First-principles data

When cubic Nb1 Ru1 Ta1 V1 (space group No. 216) is calculated with r²SCAN, the mean Bader basin volume (Ta) is 15.8 Å³, the mean Bader basin volume (Nb) is 14.6 Å³, the mean Bader basin volume (V) is 12.1 Å³ and the mean Bader basin volume (Ru) is 20.0 Å³.
When monoclinic Co1 Cr2 S1 Se3 (space group No. 8) is calculated with HSE, the theoretical least direct gap is 1.57 eV.
When tetragonal Ru1 V8 (space group No. 139) is calculated with r²SCAN, the field gradient Vzz (Ru) is 4.25 ×10²¹ V/m², the field gradient's asymmetry (Ru) is 0.00, the quadrupole coupling size (Ru) is 47.2 MHz and the highest NQR line (Ru) is 14.2 MHz.
When orthorhombic Al3 La2 Zn1 (space group No. 69) is calculated with r²SCAN, the nearest neighbours (Zn–Al) is 2.63 Å, the nearest neighbours (Al–Al) is 2.65 Å, the nearest neighbours (La–Zn) is 3.31 Å and the nearest neighbours (La–Al) is 3.32 Å.
When monoclinic B2 Ba2 Hg1 S6 (space group No. 12) is calculated with r2SCAN+SOC, the valence spin splitting is 0.00 meV, the valence spin splitting coefficient α is 0.00 eV Å, the conduction spin splitting is 0.00 meV and the conduction spin splitting coefficient α is 0.00 eV Å.
When rhombohedral Nd1 Rb1 Se2 (space group No. 166) is calculated with r2SCAN+rVV10, the electron mass (in the ab plane) is 0.47 m_e and the electron mass (along c) is 0.71 m_e.
We ran r2SCAN+rVV10 on orthorhombic Cs1 Cu1 O1 (space group No. 63) and found that its electrons per atom (filled shells, Cs 5p) is 5.9, its band centre from the valence band top (filled shells, Cs 5p) is -9.31 eV, its electrons per atom (filled shells, Cu 3d) is 9.6, its band centre from the valence band top (filled shells, Cu 3d) is -2.41 eV, its electrons per atom (filled shells, O 2p) is 5.2 and its band centre from the valence band top (filled shells, O 2p) is -3.74 eV.
When monoclinic C₁₀H₈Cl₂CuN₂ (space group No. 15) is calculated with r2SCAN+rVV10, the nearest neighbours (H–C) is 1.08 Å, the nearest neighbours (N–C) is 1.33 Å, the nearest neighbours (N–Cu) is 2.02 Å and the nearest neighbours (Cu–Cl) is 2.27 Å.